a-In–Ga–Zn–O with cation ratio In:Ga:Zn = 1:1:4, O atom (neighbours Ga at 1.85 Å (which has 4 O), Zn at 1.89 Å (4 O), Zn at 1.92 Å (4 O)), pristine structure from quench run 5 by r2SCAN ΔSCF (remark: not checked against measurements; a learned potential made the glass) => O 1s core-level binding energy shift relative to the O average in the defect-free film -0.17 eV
one H2 molecule on free-standing monolayer 1H-WS2 with a vacancy of one W and three of its S neighbours (cut from the upper face) by RPBE-D3(0) on r2SCAN+rVV10 geometries (remark: r2SCAN+rVV10 missed its lab check on the few such cases measured; the defect has reconstructed, with an atom moved to another site; the molecule can also react with the sheet) => adsorption energy E_ads (upper-face physisorbed state, negative if bound) -0.095 eV
bare (100)-oriented TiN surface, one impact of a neutral 50 eV Ar atom, incident at 75° from the normal, on a line that passes 1.63 Å from N at the top and 1.45 Å from Ti 0.2 Å below the top, slab at 0 K, depths below the host's highest atom, negative above it by r2SCAN molecular dynamics (remark: one trajectory, not a mean) => increase in potential energy at t = 26 fs -0.03 eV, increase in potential energy at t = 30.2 fs -0.01 eV, increase in potential energy at t = 59.7 fs 3.47 eV, increase in potential energy at t = 60.5 fs 3.57 eV, increase in potential energy at t = 86.1 fs 2.25 eV, increase in potential energy at t = 121.4 fs 2.32 eV
Ir(111) + 1/4 ML O (fcc hollows, 2×2), band of the C-H stretch of CH2 bonded to two C (the 3rd highest in wavenumber of 3 such; one mode per cell) at the reacting site after the step Ru(EtCp)2 → C14H17Ru* + H* (Ru(EtCp)2 dissociates at a C-H bond of an ethyl's CH3), computational cell 1.0 nm² in area by r2SCAN+rVV10 (remark: the product may have lower forms) => average length of the bonds undergoing the stretching vibration 1.113 Å, bond-projected interatomic force constant in Cartesian coordinates 23.6 eV/Å²
clean Ta(110), ordered monolayer of the carboxylic acid C8H8O2 (R-COOH → RCOO* + ½ H2, R = benzyl), areal density 5.21 nm⁻², 2-molecule supercell by optB88-vdW on rev-vdW-DF2 geometries (remark: this kind of calculation missed its lab check; such changes were mostly too negative; noisy by about 0.05 eV; a carboxylate has bent over, and binds through its carbon too) => WF shift vs. uncoated substrate -1.04 eV
Ge–Si bond cleavage in Ge(SiH3)3-SiH3 (a cluster model of SiGe) by aqueous F⁻ in the presence of NH4⁺, 3 additional explicit water molecules, 1 M preassociated etchant, direct pathway without adduct formation by ωB97M-V/SMD//B3LYP-D4 (remark: this method missed its lab check; the change with temperature is unreliable; a lower path may exist; ωB97M-V's barriers for Ge and SiGe are far above those from measured etch rates) => overall free-energy barrier ΔG‡ (80 °C, largest climb from the reactants or any earlier minimum) 199.8 kJ/mol, log10 of the per-bond transition state theory rate in s⁻¹ at 80 °C with 1 M preformed etchant complex -16.7
ZrSi2 (space group Cmcm, no. 63), P bound to the Si vacancy, lowest in energy of the symmetry-distinct Si sites, P coordination: 2 Si + 6 Zr, incl. vacancy formation, reference states: gaseous P2 for P, pure element for the removed Si by PBEsol on rescaled r2SCAN geometries (remark: not checked against measurements) => dissolution energy neglecting zero-point vibrations -1.16 eV, energy of dissolution (r2SCAN ZPVE included) -1.13 eV
a-SiO2 with 1.4 free OH/nm², one impact of a neutral 50 eV Ar atom, off-normal angle 30°, line of incidence missing O at 0.6 Å below the top by 1.65 Å and Si at 1.2 Å below the top by 1.90 Å, substrate at 0 K, z measured downward from the highest host atom, z < 0 above by r2SCAN molecular dynamics (remark: one trajectory, not a mean; a learned potential made the glass) => E_kin,slab(t = 26.7 fs) 2.80 eV, E_kin,slab(t = 31.2 fs) 2.67 eV, E_kin,slab(t = 53.6 fs) 3.52 eV, E_kin,slab(t = 60.5 fs) 12.25 eV, E_kin,slab(t = 96.5 fs) 17.84 eV, E_kin,slab(t = 240.5 fs) 14.17 eV
β-Si3N4 (space group P6_3/m, no. 176), Hf–vacancy defect pair (Hf(Si)–V(N)), q = -3, 3-fold coordinated N site, host N–Si bond lengths 1.73–1.74 Å by r2SCAN (remark: such values missed their lab check; the frozen core may make Si's shifts 10 to 20% too large) => initial-state EB(defective) − EB(pristine) for Si 2p, averaged over 2 atoms 2.0 Å from the defect center -2.86 eV, initial-state ΔBE(Si 2p) vs. defect-free crystal (single atom at r = 2.7 Å from defect center) -2.09 eV, initial-state EB(defective) − EB(pristine) for Si 2p, averaged over 2 atoms 3.2 Å from the defect center -1.81 eV, initial-state ΔBE(Si 2p) vs. defect-free crystal (single atom at r = 3.7 Å from defect center) -1.35 eV
H/Si0.5Ge0.5(100)-(2×1) at a coverage of one H on each dimer atom, etch step H2O2(g) → H2O (near the surface, with no covalent bond to it) + O (on a further Ge and a further Si), with the surface's Ge-Si parted (the first reaction of H2O2 near the Si-Ge dimer bond of (*GeH)(*Si)2SiH), near the site: one Ge that starts bonded to H at 1.54, Si at 2.40, Si at 2.46 and Ge at 2.44 Å, 1.22 nm² cell by r2SCAN+rVV10 (remark: one random arrangement of the alloy) => outward dipole moment of the cell at the TS relative to the unreacted surface -0.10 e Å, Hirshfeld charge on the reacting Ge atom at the transition state 0.05 e, Hirshfeld charge on the reacting Si atom at the transition state 0.07 e, change Δp in the outward component of the cell's electric dipole moment from the starting surface to the final state with products adsorbed 0.05 e Å
the reaction CCCHCHCO* → CCHCHCC* + O* on Rh(100) by rev-vdW-DF2 (remark: this method missed its lab check) => transition-state energy relative to the adsorbed reactant 1.16 eV
Ru(0001) with 1 ML of H in fcc sites, C atom (in C12H33HfN4, which has no bond to the surface; bonded to 3 H and N; C-N 1.45 Å; one of 3 alike) of reacted Hf(NEtMe)4 (turned into C12H33HfN4 (with H from the slab, with no bond to the surface)), adsorbate coverage of 0.63 per nm² by r2SCAN on r2SCAN+rVV10 geometries (remark: other products may be lower) => net Bader charge of the carbon atom in the ground state 0.40 e, range (max − min) of C 1s shifts over like atoms in the initial-state approximation 0.30 eV
theta-Al2O3, vacancy–H defect pair (V(O)–H(i)), S = 1/2 center of charge 0 and roughly Cs symmetry, on the O site coordinated by 3 Al at 1.79 Å on average by DD-PBE0 on HSE06 geometries (remark: this charge is never the stable one) => net spin magnetization summed over all Al sites 0.56 electrons, net spin magnetization summed over all H sites 0.19 electrons, net spin magnetization summed over all O sites 0.25 electrons
a-In–Ga–Zn–O with cation ratio In:Ga:Zn = 10:1:1, Ga atom (neighbours O at 1.87, 1.91 and 1.93 Å; H at 1.55 Å; nearest metal In at 3.04 Å; 1.55 Å from the defect) at an O vacancy holding one H (charge -1; as H on metal; the missing O was bonded to 2 In and 1 Ga; nearest metals In at 1.6 Å, In at 2.1 Å, Ga at 2.4 Å, Zn at 3.6 Å and In at 3.9 Å) by LAK on r2SCAN geometries (remark: such values missed their lab check; a learned potential made the glass; it may ionize in a larger cell; metals trap two of the electrons, and in HSE06 such forms are almost never as stable as charge +1) => gallium-71 quadrupolar coupling C_Q 41.2 MHz, asymmetry parameter η of the electric field gradient tensor 0.55
amorphous In-Ga mixed oxide with a molar In-to-Ga ratio of 1:2, O atom (neighbours Ga at 1.86 Å (which has 4 O), Ga at 1.87 Å (5 O), Ga at 1.91 Å (4 O); 3.06 Å from the defect) at an O vacancy (charge +2; the missing O was bonded to 2 Ga; nearest metals Ga at 1.9 Å, Ga at 2.7 Å, Ga at 2.8 Å, In at 2.8 Å and Ga at 3.1 Å) by r2SCAN ΔSCF (remark: not checked against measurements; a learned potential made the glass; without the cell's charged background, about 0.2 eV higher per unit of positive charge) => O 1s core-level binding energy shift relative to the O average in the defect-free film 0.53 eV
amorphous Ga-Zn mixed oxide with a molar Ga-to-Zn ratio of 1:1, Zn atom (neighbours O at 1.96, 1.97, 2.04 and 2.05 Å; nearest metal Zn at 2.65 Å; 3.93 Å from the defect) at an O vacancy (charge +2; the missing O was bonded to 2 Ga and 1 Zn; nearest metals Ga at 3.0 Å, Zn at 3.0 Å, Ga at 3.0 Å, Ga at 3.0 Å and Ga at 3.7 Å) by r2SCAN ΔSCF (remark: not checked against measurements; a learned potential made the glass; includes a lasting rearrangement of the glass; without the cell's charged background, about 0.2 eV higher per unit of positive charge) => Zn 2p core-level binding energy shift relative to the Zn average in the defect-free film 0.15 eV
Mn-doped wurtzite ZnO with Mn on 25% of cation sites, σ = 0, Zn36Mn12O48 SQS (one configuration), lowest path found for P reversal of 48 f.u., no constraint on the path by HSE06 on r2SCAN+rVV10 geometries (remark: not checked against measurements; an electronic state is unsure; a structure has almost no gap, so the k-mesh may be too coarse) => energy barrier for polarization reversal 53.1 meV per formula unit
amorphous InGaZnO4 with a surface OH density of 6.9 nm⁻², reaction O-SiH(NMe2)2* + H2O → O-SiH(NMe2)(OH)* + HNMe2 (co-reactant's ligand exchange; following O-H* + SiH(NMe2)3 → O-SiH(NMe2)2* + HNMe2; the grafted Si is bonded to one O of the surface), simulation box cross-sectional area: 1.16 nm2 by transition-state theory on HSE06-D3(BJ)//r2SCAN+rVV10 (remark: r2SCAN+rVV10 missed its lab check on barriers; a higher saddle may lie on the way; one patch of a glass that a learned potential made) => log10 of the pseudo-first-order rate constant (s⁻¹) for reaction of a free site with the gas at 1 Torr and 100 °C 0.1, log10 of the pseudo-first-order rate constant (s⁻¹) for reaction of a free site with the gas at 1 Torr and 200 °C 0.5, log10 of the pseudo-first-order rate constant (s⁻¹) for reaction of a free site with the gas at 1 Torr and 300 °C 0.7, log10 of the pseudo-first-order rate constant (s⁻¹) for reaction of a free site with the gas at 1 Torr and 400 °C 0.9, log10 of the rate constant (s⁻¹) for reaction from the adsorbed state at 100 °C 1.7, log10 of the rate constant (s⁻¹) for reaction from the adsorbed state at 200 °C 4.0
hydrogen-terminated silicon (110) with one Si-H bond per top-layer atom, etch step (*Si)(*SiH)2SiF + HF(g) + H2O(g) → (*Si)(*SiH)SiF2 + *SiH2 + H2O(g) (HF breaking the Si-Si chain bond, with H2O as the proton's relay), simulation box with 1.25 nm² in-plane area by r2SCAN+rVV10 (remark: not checked against measurements) => total binding energy of the two coadsorbed reactants relative to the free molecules and surface (negative if bound) -0.84 eV, energy of reaction for infinitely separated reactants and products -0.42 eV, reaction energy ΔEr (free reactants to adsorbed products, desorption excluded) -0.61 eV, desorption energy of the gas-phase product 0.19 eV
a-In–Ga–Zn–O with cation ratio In:Ga:Zn = 2:1:2, Zn atom (bonded to 4 O; 3.63 Å from the defect) at an O vacancy (charge +2; the missing O was bonded to 1 In, 1 Ga and 1 Zn; nearest metals Ga at 1.9 Å, Zn at 2.0 Å, In at 2.6 Å, Ga at 3.3 Å and Ga at 3.3 Å) by HSE06 on r2SCAN geometries (remark: such values missed their lab check; a learned potential made the glass; includes a lasting rearrangement of the glass) => QCC C_Q for Zn-67 25.4 MHz
HfO2 (space group Pca2_1, no. 29), C on the O site (C(O)), at the O site with 4 Hf neighbors (average distance 2.18 Å), spin moment 1 μB in the +3 charge state and 0 μB in the +2 charge state by r2SCAN (remark: it has rearranged away from the named sites; such barriers missed their lab check, and real ones can be far lower) => classical electron capture barrier at charge +3 from the configuration coordinate diagram 0.83 eV, Marcus electron-capture barrier, q = +3 0.61 eV, classical hole capture barrier at charge +2 from the configuration coordinate diagram 0.22 eV, Eb (Marcus), hole capture, q = +2 0.23 eV
the reaction PH2* → PH* + H* on Co/Si-terminated CoSi2(110) by harmonic transition-state theory on r2SCAN+rVV10//rev-vdW-DF2 (remark: the same calculation in rev-vdW-DF2 missed its lab check on barriers) => log10 of the rate constant of the forward reaction in s⁻¹ at 200 °C 9.5, log10 of the rate constant of the forward reaction in s⁻¹ at 300 °C 10.2, log10 of the rate constant of the forward reaction in s⁻¹ at 400 °C 10.7, log10 of the reverse rate constant in s⁻¹ at 300 °C, per site at unit coverages 8.6
rock-salt MgO, Hf on the Mg site (Hf(Mg)), spin magnetic moments of 1 and 2 μB in charge states +1 and 0, respectively by DD-r2SCAN => mass-weighted structural difference ΔQ = (Σ mi ΔR_i²)^½ between charge states +1 and 0 1.31 amu^½ Å, peak atomic displacement for the +1/0 charge-state pair 0.11 Å
fluorine substituting for oxygen in amorphous indium zinc oxide with In:Zn = 1:5, avg. over sites by r2SCAN (remark: a learned potential made the glass; not checked against measurements; the sites that gave a value needn't be typical; some of the neutral vacancies are shallow in r2SCAN, and may ionise in a larger cell) => Fermi level, counted upwards from the conduction band minimum, at which the ion takes two electrons and parts into a neutral O vacancy and a distant ion (charge +1) 1.04 eV
gaseous Cr(C2Me2)(CO)4, name: (2-butyne)tetracarbonylchromium by binary-encounter-Bethe (BEB) theory on Hartree-Fock orbitals with an ωB97M-V threshold (remark: not checked against measurements) => σ_max (total electron-impact ionization) 22.5 Å², electron ionization (EI) cross-section peak energy 90 eV
amorphous Ga-Zn oxide (Ga:Zn = 5:1), O atom (bonded to 4 Ga; 2.76 Å from the defect) at interstitial H (charge +1; as a hydroxyl; nearest metals Ga at 2.3 Å, Ga at 2.4 Å, Ga at 2.5 Å, Ga at 2.6 Å and Ga at 3.4 Å) by HSE06 on r2SCAN geometries (remark: such values missed their lab check; a learned potential made the glass; includes a lasting rearrangement of the glass) => NQCC C_Q for ¹⁷O 2.12 MHz
*HN(CH3)2 → *N(CH3)2 + *H on the Al/Ru-terminated RuAl(110) facet by harmonic transition-state theory on optB88-vdW//rev-vdW-DF2 (remark: the same calculation in rev-vdW-DF2 missed its lab check on barriers) => log10 of the rate constant of the forward reaction in s⁻¹ at 200 °C 4.0, log10 of the rate constant of the forward reaction in s⁻¹ at 300 °C 5.7, log10 of the rate constant of the forward reaction in s⁻¹ at 400 °C 6.9, log10 of the reverse rate constant in s⁻¹ at 300 °C, per site at unit coverages 4.8, log₁₀ of the surface reaction probability per collision from the gas phase at 300 °C -0.7
Mo (space group Im-3m, no. 229), H_i–P_Mo defect pair, supercell of 108 sites, pair distance 3.63 Å, 1 shared host neighbour, H with 4 neighbouring Mo by r2SCAN (remark: not checked against measurements) => Eb (positive if bound) 0.020 eV
WO3 with an amorphous structure, reaction W-O + HF → W-F + H-O of one molecule with one W-O bond, at one 1.71 Å bond picked for a low transition state, with the attacked W bonded to 5 O, and the leaving O to 1 W, before the molecule comes by r2SCAN+rVV10 (remark: a learned potential made the glass; its cells are open ones, with large voids) => Bader atomic charge Q of the attacked tungsten centre 2.94 e, Bader effective charge of the departing O atom -0.83 e
Al3Ir (space group P63/mmc), free-standing 0.39 nm thick (0001) film, 3 atomic layers, both faces Al-terminated and cut 1.32 Å above the next Al/Ir layer, 300 K, current along [11-20] by r2SCAN (remark: not checked against measurements; magnetic here, unlike the bulk, perhaps spuriously; another spin state competes) => width-normalized ballistic conductance at ΔEF = -0.2 eV 2.33 G₀/nm, width-normalized ballistic conductance at ΔEF = -0.1 eV 2.89 G₀/nm, width-normalized ballistic conductance at ΔEF = +0.1 eV 2.63 G₀/nm, width-normalized ballistic conductance at ΔEF = +0.2 eV 2.53 G₀/nm
wurtzite GaN (space group P6_3mc, no. 186), Li–Sn defect pair (Li(Ga)–Sn(Ga)), ground-state configuration in each charge state by HSE06 (remark: the spin is unsure; not checked against measurements) => ΔE_form at ε_vol = -1.5% (hydrostatic), q = +1, EF at VBM 171 meV, ΔE_form at ε_vol = +1.5% (hydrostatic), q = +1, EF at VBM -175 meV, change in defect formation energy at -2% biaxial strain in the (001) plane for charge state +1, with the Fermi level at the VBM 372 meV, change in defect formation energy at +2% biaxial strain in the (001) plane for charge state +1, with the Fermi level at the VBM -328 meV, formation enthalpy change of the defect in charge state +1 with uniaxial loading along [100] to -1% strain, preferred orientation, Fermi energy at the valence-band edge 96 meV, formation enthalpy change of the defect in charge state +1 with uniaxial loading along [100] to +1% strain, preferred orientation, Fermi energy at the valence-band edge -45 meV
monoclinic ZrO2 (space group P2_1/c, no. 14), Ga on the Zr site (Ga(Zr)), spin magnetic moments of 1 and 0 μB in charge states 0 and -1, respectively by DD-r2SCAN (remark: the same atoms are lower as another defect; the host also self-traps holes; such values missed their lab check) => Franck-Condon photoionization energy for hole release from charge 0 2.73 eV